Simulation summary

Within HSE06 on r2SCAN geometries, an O atom (neighbours Ga at 1.87 Å (which has 4 O), Zn at 2.00 Å (2 O), Zn at 2.09 Å (4 O), In at 2.23 Å (6 O); 2.92 Å from the defect) at an O vacancy (charge +1; the missing O was bonded to 1 Ga and 2 Zn; nearest metals Zn at 1.8 Å, Zn at 2.6 Å, Ga at 3.5 Å, Zn at 3.6 Å and Zn at 3.6 Å) in amorphous InGaZnO4 (remark: not checked against measurements; a learned potential made the glass; it may ionize in a larger cell; this form is never the stable one in HSE06) is found to have a contact hyperfine parameter for O-17 of -78.9 MHz, a smallest-magnitude principal value of the ¹⁷O hyperfine tensor of -70.4 MHz, a principal ¹⁷O hyperfine coupling constant of intermediate magnitude of -71.0 MHz and a ¹⁷O hyperfine tensor eigenvalue of greatest magnitude of -95.2 MHz.